Relaxed structures from a DFT study of gaseous SbH2(OtBu); name: (tert-butoxo)dihydridoantimony

They can include metastable forms and fragments. An ion may have rearranged or come apart. Learned potentials proposed many of the starting structures.

The neutral form of SbH2(OtBu) (4 C, 11 H, 1 O and 1 Sb atoms, singlet), relaxed in ωB97X-D3(BJ):
17
pbc="F F F"
Sb 0.763 1.373 -2.366
H -0.919 1.372 -2.696
H 0.546 2.62 -1.209
C 0.836 0.555 1.156
C 0.14 -0.31 0.102
C 0.288 -1.793 0.449
C -1.339 0.06 -0.016
O 0.817 -0.159 -1.159
H 1.9 0.285 1.223
H 0.374 0.415 2.146
H 0.762 1.624 0.898
H 1.354 -2.066 0.486
H -0.2 -2.413 -0.318
H -0.168 -2.017 1.427
H -1.816 -0.516 -0.824
H -1.471 1.132 -0.227
H -1.865 -0.162 0.926

The cation of SbH2(OtBu) (4 C, 11 H, 1 O and 1 Sb atoms, charge +1, doublet), relaxed in ωB97X-D3(BJ):
17
pbc="F F F"
Sb 1.86 1.914 0.019
H 2.724 1.194 1.279
H 2.952 2.173 -1.236
C 0.004 -0.291 1.355
C -0.28 -0.188 -0.135
C -0.239 -1.55 -0.826
C -1.574 0.564 -0.428
O 0.802 0.576 -0.794
H 0.971 -0.78 1.552
H -0.776 -0.889 1.847
H -0.017 0.704 1.84
H 0.718 -2.059 -0.639
H -0.379 -1.436 -1.911
H -1.052 -2.177 -0.433
H -1.718 0.683 -1.511
H -1.567 1.561 0.043
H -2.429 0.003 -0.022

The anion of SbH2(OtBu) (4 C, 11 H, 1 O and 1 Sb atoms, charge -1, doublet), relaxed in ωB97X-D3(BJ):
17
pbc="F F F"
Sb 1.647 0.681 -2.456
H 2.431 0.99 -0.961
H 3.128 -0.28 -2.86
C 0.128 1.019 1.125
C -0.437 0.062 0.052
C 0.245 -1.315 0.197
C -1.952 -0.115 0.295
O -0.263 0.591 -1.222
H 1.206 1.168 0.961
H -0.026 0.637 2.152
H -0.367 2.001 1.034
H 1.333 -1.217 0.05
H -0.137 -1.998 -0.58
H 0.062 -1.767 1.19
H -2.367 -0.8 -0.461
H -2.456 0.859 0.182
H -2.173 -0.516 1.302

The neutral form of SbH(OtBu) (4 C, 10 H, 1 O and 1 Sb atoms, doublet), relaxed in ωB97X-D3(BJ):
16
pbc="F F F"
Sb 1.704 -1.084 2.027
H 1.024 -1.158 3.591
C -1.539 0.626 -0.134
C -0.124 0.055 -0.032
C 0.909 1.115 -0.428
C 0.012 -1.191 -0.914
O 0.04 -0.3 1.348
H -1.767 0.933 -1.168
H -1.641 1.502 0.525
H -2.275 -0.129 0.181
H 0.742 1.46 -1.461
H 1.934 0.714 -0.37
H 0.839 1.982 0.247
H -0.193 -0.951 -1.969
H 1.031 -1.609 -0.858
H -0.697 -1.966 -0.586

The cation of SbH(OtBu) (4 C, 10 H, 1 O and 1 Sb atoms, charge +1, singlet), relaxed in ωB97X-D3(BJ):
16
pbc="F F F"
Sb 1.651 -1.087 1.996
H 0.999 -1.127 3.57
C -1.546 0.624 -0.115
C -0.131 0.068 -0.074
C 0.916 1.12 -0.427
C 0.018 -1.199 -0.91
O 0.081 -0.308 1.354
H -1.79 0.934 -1.142
H -1.639 1.499 0.544
H -2.273 -0.137 0.202
H 0.767 1.469 -1.459
H 1.94 0.705 -0.373
H 0.839 1.989 0.243
H -0.187 -0.978 -1.968
H 1.047 -1.599 -0.862
H -0.692 -1.972 -0.58

The anion of SbH(OtBu) (4 C, 10 H, 1 O and 1 Sb atoms, charge -1, singlet), relaxed in ωB97X-D3(BJ):
16
pbc="F F F"
Sb 0.485 -0.279 2.954
H -0.053 -1.923 2.866
C -1.261 0.732 -0.91
C -0.135 0.185 -0.018
C 1.147 1 -0.255
C 0.119 -1.291 -0.361
O -0.59 0.329 1.309
H -1 0.673 -1.983
H -1.462 1.784 -0.65
H -2.185 0.156 -0.737
H 1.497 0.916 -1.299
H 1.941 0.641 0.42
H 0.959 2.063 -0.028
H 0.425 -1.415 -1.415
H 0.91 -1.694 0.292
H -0.798 -1.878 -0.184
